Calculations on a Ta atom (in C8H24N4Ta; bonded to 4 N, and to Ge of the surface) of reacted Ta(NMe2)5 (split into C8H24N4Ta (on Ge) and C2H6N (on Ge)) on bare Ge(100) in the p(2×2) buckled-dimer reconstruction (coverage 0.78 per nm²) with r2SCAN on r2SCAN+rVV10 geometries (remark: other products may be lower; less sure, as electrons probably drifted into a level that the hole pulls down) yield a Bader charge of Ta (with the core hole, counting its charge) of 1.96 e and an adsorbate's gain of Bader electrons with the core hole (which overstates the charge transfer) of 0.50. Calculations on a surface Ta atom (bonded to 5 O, and to N of the adsorbate; 3.7 Å below the adsorbate-free surface's top heavy atom) beside intact adsorbed SiMe3(NMe2) on amorphous Ta2O5 with 4.7 OH per nm² (coverage 0.79 per nm²) with r2SCAN on r2SCAN+rVV10 geometries (remark: one small patch, and a learned potential made the glass; the surface is metastable, as it has a lower form; at best metastable, as a reacted form is lower) yield a Bader charge of Ta (ground state) of 2.92 e and a Bader charge of Ta (with the core hole, counting its charge) of 2.78 e.